{"formula": "fluorite-type NiSi2", "case": "under uniaxial strain of +1% in the [110] direction", "xc": "vdW-DF2", "lowest optical phonon at the zone centre (negative if imaginary) [cm⁻¹]": 255.0}
{"formula": "monoclinic intermetallic Ti4Rh3Au5", "sg": "C2/m", "xc": "PBEsol", "longitudinal speed of sound in a polycrystal [km/s]": 4.554, "transverse speed of sound in a polycrystal [km/s]": 2.211, "elastic Debye temperature [K]": 296.8}
{"formula": "tetragonal intermetallic Mg3TiRh4", "sg": "P4/mmm", "xc": "r2SCAN", "lattice constant a [Å]": 4.339, "lattice constant c [Å]": 6.202, "density [g/cm³]": 7.573, "mean distance to the nearest neighbour [Å]": 2.653}
{"formula": "2H-WSe2", "sg": "P63/mmc", "case": "at 1.5 GPa", "experimental value": "WSe2 (P63/mmc) at ambient pressure: band gap = 1.2 eV (indirect)", "xc": "DD-r²SCANH", "calculated band gap [eV]": 1.32}
{"formula": "monoclinic Ba2CN2BrI", "sg": "Cm", "case": "pressure: 1.5 GPa", "xc": "PBEsol", "calculated band gap [eV]": 3.84}
{"formula": "BeLi2SnS4", "sg": "I-4", "xc": "r2SCAN", "density [g/cm³]": 2.840, "mean distance to the nearest neighbour [Å]": 2.237, "lattice constant a [Å]": 5.562, "lattice constant c [Å]": 10.20, "mean distance from the Li site to its 4 nearest neighbours [Å]": 2.433}
{"formula": "tetragonal gadolinium silver oxide (GdAgO)", "sg": "P4/nmm", "xc": "HISS", "elastic constant C13 [GPa]": 35.37, "elastic constant C33 [GPa]": 94.27, "elastic constant C44 [GPa]": 13.69, "largest spin moment on one atom [μB]": 6.930, "Poisson's ratio (Hill average)": 0.307, "longitudinal speed of sound in a polycrystal [km/s]": 3.638}
{"formula": "Li3Cu", "sg": "Fm-3m", "xc": "r2SCAN", "density of states within about 0.2 eV of the Fermi level [states/eV per atom]": 0.347, "mean Fermi velocity [10⁵ m/s]": 7.772, "Drude plasma energy (mean over directions) [eV]": 6.462, "resistivity times mean free path, ρλ (mean over directions) [10⁻¹⁶ Ω m²]": 10.18}
{"formula": "tetragonal intermetallic Y3HfZn4", "sg": "P4/mmm", "xc": "r2SCAN", "resistivity at 300 K [μΩ cm]": 65.8}
{"formula": "hexagonal yttrium scandium silicide (Y2ScSi6)", "sg": "P6/mmm", "xc": "HSE06", "lowest optical phonon at the zone centre (negative if imaginary) [cm⁻¹]": 52.08}
{"formula": "Pb3CdTe4", "sg": "Pmmm", "xc": "PBEsol", "volume [Å³/atom]": 31.8}
{"formula": "tetragonal intermetallic Mo2Ni", "sg": "I4/mcm", "xc": "BEEF-vdW", "elastic constant C33 [GPa]": 354.1, "elastic constant C44 [GPa]": 105.2, "Poisson's ratio (Hill average)": 0.332, "longitudinal speed of sound in a polycrystal [km/s]": 6.040, "transverse speed of sound in a polycrystal [km/s]": 3.028, "elastic Debye temperature [K]": 416.7}
{"formula": "RhPt2Sn2", "sg": "P-3m1", "xc": "r2SCAN", "lowest optical phonon at the zone centre (negative if imaginary) [cm⁻¹]": 43.53}
{"formula": "tetragonal intermetallic NbZn2Al", "sg": "P4/mmm", "xc": "PBEsol", "resistivity times mean free path, ρλ (mean over directions) [10⁻¹⁶ Ω m²]": 17.08, "resistivity times mean free path, ρλ (in the basal plane) [10⁻¹⁶ Ω m²]": 17.09, "resistivity times mean free path, ρλ (along c) [10⁻¹⁶ Ω m²]": 17.05, "Poisson's ratio (Hill average)": 0.230, "longitudinal speed of sound in a polycrystal [km/s]": 6.085, "transverse speed of sound in a polycrystal [km/s]": 3.603}
{"formula": "tetragonal calcium cobalt silicide (CaCo2Si2)", "sg": "I4/mmm", "case": "under uniaxial strain of +2% in the [110] direction", "xc": "r2SCAN", "volume [Å³/atom]": 14.9}
{"formula": "orthorhombic rubidium silver iodide (Rb3AgI4)", "sg": "Cmmm", "xc": "LDA", "remark": "doubtful: it includes the strain energy of another functional's geometry", "formation energy [eV/atom]": -1.33}